Within TASK, near-interface V_Ga, fully strained (pseudomorphic) Al0.5Ga0.5N on GaN(0001) (1.6 Å into the GaN from interface 2, the N face, (000-1), of GaN against Al0.5Ga0.5N, at a site bonded to 4 N) (remark: one site in one model; a metastable level in HSE06; the defect moves or rebonds away from this site; not converged with the cell's size; the same calculation in HSE06 missed its lab check) is found to have a transition level above valence band of GaN (+3/+2) of 0.48 eV.

Within HSE06, the tungsten-silicon pair (W_Hf–Si_Hf) in monoclinic hafnium oxide (charge -1, spin 1/2, about C1 symmetry, nucleus: W with 7 O at 2.04 to 2.18 Å, part of the defect and with the most spin) (remark: may be spin-contaminated) is found to have a net spin on the atom (in its Voronoi cell) of 1.504 electrons, a net s spin on the atom (in its PAW sphere) of 0.070 electrons, a net p spin on the atom (in its PAW sphere) of 0.006 electrons, a net d spin on the atom (in its PAW sphere) of 1.433 electrons and a net f spin on the atom (in its PAW sphere) of 0.001 electrons.

Within HSE06-D3//r²SCAN+rVV10, NO adsorbed on Si(110), with one H on each top Si atom (coverage 0.80 per nm², intact) (remark: not checked against measurements; at best metastable, as a reacted form is lower in r2SCAN+rVV10) is found to have an adsorption energy (negative if bound) of -0.11 eV.

Within r2SCAN, tantalum-doped β-Ga2O3 (C2/m) at a doping level of 9.5×10²⁰ cm⁻³ (2.5% of the gallium sites) (periodic array of neutral dopants, site beside 6 O, at the undoped r2SCAN lattice, site symmetry m, no spin-orbit coupling) (remark: not checked against measurements) is found to have a calculated band gap of the undoped host of 2.964 eV.

Within r²SCAN+rVV10//rev-vdW-DF2, the surface reaction Mo(acac)3(ads) → Mo(acac)2(ads) + acac(ads) on Mo(110) at an initial Si coverage of 11.4 nm⁻² (1.75 nm² cell, acac: acetylacetonate) (remark: the same calculation in rev-vdW-DF2 missed its lab check on clean surfaces' barriers; the barrier may be far too high, as the path may not begin at the reactant's lowest pose; the path may rise further; only an estimate, as no saddle converged) is found to have an activation barrier from the adsorbed reactant of 1.54 eV and an energy of the transition state relative to the gas-phase reactant of -0.54 eV.

Within r2SCAN, C on Ge's site next to P on Ge's site in diamond-cubic Ge in Fd-3m (net spin 1 μB at charge 0 and 0 μB at charge -1) (remark: the pair isn't bound at some charges; such values missed their lab check) is found to have an emission width at 0 K (hole capture at charge -1) of 0.12 eV.

Within HSE06, non-centrosymmetric orthorhombic Pca21 HfO2 co-substituted with N on 1.56% of the anion positions and H on 1.56% of the anion positions (stress-free, Hf32O62NH cell) (remark: not checked against measurements) is found to have a calculated band gap (counting any defect levels) of 5.44 eV.

Within PBEsol on HSE06 geometries, the silicon-silicon pair (Si_Al–Si_Al) in α-alumina (charge +1, spin 1/2, about C1 symmetry, nucleus: O with 1 Si at 1.73 Å and 3 Al at 1.89 to 2.10 Å, 1.73 Å from the atom with the most spin) (remark: this charge is never the stable one; the sign means little, as η is near 1) is found to have a quadrupole coupling eQVzz/h of ¹⁷O of 2.78 MHz.